At the optB86b-vdW level, orthorhombic Cs1 Cu1 Te3 Y1 (Cmcm, orthorhombic) shows a computed band gap of 0.00 eV. According to DFT (r2SCAN), SrAl4O7 (C2/c) has an ε(0) of 7.2. According to DFT (r2SCAN), cubic As8 Ga6 Si1 Zn1 (F-43m, cubic) has a calculated density of 5.12 g/cc, an energy above the convex hull of competing phases of 28 meV atom⁻¹ and a cohesive energy per atom of 3.27 eV atom⁻¹. According to r²SCAN, for the best-conducting or the mean polarisation, Cs2K2O (Cmcm) (wavelength: 633, thickness: 10) has an energy of the lowest-lying plasmon mode for the most conducting or the mean polarization of 2.25 eV. At the DFT (r2SCAN) level, a rhombohedral Ru4 Sn1 Ta2 Zn1(12-38) slab (R-3m, rhombohedral) shows a surface energy γ of 2.85 J m-2. At the DFT (r2SCAN) level, cubic Co8 La3 (Im-3m, cubic) shows a ΔEf of 0.05 eV atom⁻¹. At the r²SCAN+U level, tetragonal Be4 O5 Zn1 (I-4, tetragonal) shows a calculated density of 3.93 g/cc. According to r²SCAN+rVV10, orthorhombic K2 Ni1 Te2 (Immm, orthorhombic) has a compression modulus of 28 GPa.